## SnSi3CGe3 (space group R3m)
PET-OMat-S (machine-learned potential) results
enthalpy of formation: 0.20 eV/atom

## orthorhombic strontium yttrium copper selenide SrYCuSe₃ (space group Cmcm)
PET-OMAD-S (machine-learned potential) results
enthalpy of formation: -1.58 eV/atom

## tetragonal strontium ruthenium rhodium phosphide SrRuRhP₂ (space group I-4m2)
r2SCAN meta-GGA results
enthalpy of formation: -1.09 eV/atom

## tetragonal Ir-Pd-Zn-Sn compound IrPdZnSn (space group I-4m2)
DFT-LDA results
remark: doubtful: it includes the strain energy of another functional's geometry
enthalpy of formation: -0.31 eV/atom

## orthorhombic Sc-Ru-Ir compound Sc₆Ru₄Ir (space group Imm2)
r²SCAN+SOC results
enthalpy of formation: -0.62 eV/atom

## trigonal Ir-Co-Ag compound Ir₂Co₃Ag (space group P3m1)
SevenNet-0 (machine-learned potential) results
enthalpy of formation: 0.19 eV/atom

## CaLa5 (space group P4/mmm)
r2SCAN meta-GGA results
enthalpy of formation: 0.02 eV/atom

## orthorhombic Zr-Ga-Cd-In compound Zr₅GaCdIn (space group Ima2)
TM results
remark: doubtful: it includes the strain energy of another functional's geometry
enthalpy of formation: -0.34 eV/atom

## orthorhombic uranium molybdenum carbide UMoC₂ (space group Pnma)
rVV10 results
remark: doubtful: it includes the strain energy of another functional's geometry
enthalpy of formation: -0.37 eV/atom

## orthorhombic francium arsenide Fr₂As₃ (space group Fmmm)
PET-MAD-S 1.6 (machine-learned potential) results
enthalpy of formation: -0.48 eV/atom

## Sn4SiCGe4 (space group P1)
DFT (PBEsol) results
enthalpy of formation: 0.20 eV/atom

## trigonal Pt-Ni-Al compound PtNi₂Al₃ (space group P-3m1)
MACE-MPA-0 (machine-learned potential) results
enthalpy of formation: -0.76 eV/atom

## Sc3FeRu2Si3 (space group Amm2)
PET-OMat-S (machine-learned potential) results
enthalpy of formation: -0.79 eV/atom

## orthorhombic tantalum niobium nitride Ta₃Nb₅N₆ (space group Amm2)
HSE06 hybrid DFT results
enthalpy of formation: -1.08 eV/atom

## monoclinic CoAgCs₂I₅Cl (space group Cm)
rSCAN results
remark: doubtful: it includes the strain energy of another functional's geometry
enthalpy of formation: -1.01 eV/atom

## orthorhombic potassium silver vanadium sulfide K₂AgVS₄ (space group Fddd)
r2SCAN meta-GGA results
enthalpy of formation: -1.14 eV/atom

## Pd20Te7 (space group R-3)
vdW-DF-cx results
remark: doubtful: it includes the strain energy of another functional's geometry
enthalpy of formation: -0.19 eV/atom

## trigonal zirconium tantalum carbide ZrTa₇C₄ (space group P3m1)
PET-MAD-S 1.6 (machine-learned potential) results
enthalpy of formation: -0.70 eV/atom

## monoclinic Sn₂Cd₄SeS₇ (space group Pm)
DFT (PBEsol) results
enthalpy of formation: -0.49 eV/atom

## RuRh7Pt4 (space group P-3m1)
r²SCAN+SOC results
enthalpy of formation: -0.01 eV/atom

## orthorhombic molybdenum tin sulfide MoSnS₄ (space group Pmmn)
r²SCAN+rVV10 results
enthalpy of formation: -0.47 eV/atom

## orthorhombic Ni-Ti compound NiTi (space group Pnma)
SevenNet-l3i5 (machine-learned potential) results
enthalpy of formation: -0.42 eV/atom
expt.: NiTi (B2, Pm-3m): formation enthalpy -68 kJ/mol

## cubic Mg-Zr-Co compound MgZrCo₂ (space group Fm-3m)
DFT (PBEsol) results
enthalpy of formation: -0.18 eV/atom

## monoclinic Mo₂VTaS₆Se₂ (space group Pm)
SevenNet-l3i5 (machine-learned potential) results
remark: doubtful: it includes the strain energy of another functional's geometry
enthalpy of formation: -0.85 eV/atom

## Ti3Mn5In (space group Imm2)
BEEF-vdW results
remark: doubtful: it includes the strain energy of another functional's geometry
enthalpy of formation: -0.02 eV/atom

## orthorhombic lead cadmium sulfide Pb₂CdS₃ (space group Immm)
DFT (PBEsol) results
enthalpy of formation: -0.53 eV/atom

## triclinic Ni₂Hf₄AsP (space group P-1)
MACE-MPA-0 (machine-learned potential) results
enthalpy of formation: -0.89 eV/atom

## orthorhombic iron nickel telluride Fe₂NiTe₂ (space group Ibam)
r²SCAN+rVV10 results
enthalpy of formation: -0.06 eV/atom

## tetragonal Mn-Ni-Zn compound MnNi₂Zn (space group I4/mmm)
r2SCAN meta-GGA results
remark: doubtful: it includes the strain energy of another functional's geometry
enthalpy of formation: -0.26 eV/atom

## tetragonal Tl₂BeSiTe₄ (space group I-42m)
MS0 results
remark: doubtful: it includes the strain energy of another functional's geometry
enthalpy of formation: -0.22 eV/atom

## rhombohedral scandium iodide ScI₃ (space group R-3), free-standing 2D crystal, 1L nanosheet
MACE-MPA-0+D3(BJ) (machine-learned potential) results
enthalpy of formation: -1.54 eV/atom

## trigonal tin telluride SnTe₂ (space group P-3m1)
rev-vdW-DF2 results
enthalpy of formation: -0.13 eV/atom